a shorted capacitor of wurtzite Al0.67Sc0.33N (0001) between Pt(111) electrodes, 8 cation planes thick, ordered alloy with zigzag chains of the rarer cation, fcc Pt strained to fit the film, abrupt single-domain model, with 1/3 N removed and 1/3 O added for each outermost cation at its top interface, polarized away from the top interface, planes counted from the interface that the polarization points away from by r²SCAN+rVV10 (remark: not checked against measurements) -> layer-resolved out-of-plane cation–anion polar shift (cation layer 8) 0.56 Å
a shorted capacitor of polar (Pca21) Hf0.5Zr0.5O2 (001) between W(110) electrodes, 10 cation planes thick, ordered alloy, bcc W strained to fit the film, abrupt single-domain model, polarization counted from cubic fluorite, planes counted from the interface that the polarization points away from by r²SCAN+rVV10 (remark: not checked against measurements) -> layer-resolved out-of-plane cation–anion polar shift (cation layer 8) 0.31 Å, layer-resolved out-of-plane cation–anion polar shift (cation layer 9) 0.31 Å
zero-bias junction of FE Hf0.5Zr0.5O2(001) (Pca2_1) with Ti-terminated TiN(111) on both sides, 8 cation planes thick, ordered alloy, rock-salt TiN strained to fit the film, abrupt single-domain model, polarization counted from cubic fluorite, with 1/2 O added for each outermost cation at its top interface, polarized toward the top interface, planes counted from the interface that the polarization points away from by r²SCAN+rVV10 (remark: not checked against measurements) -> layer-resolved out-of-plane cation–anion polar shift (cation layer 8) 0.06 Å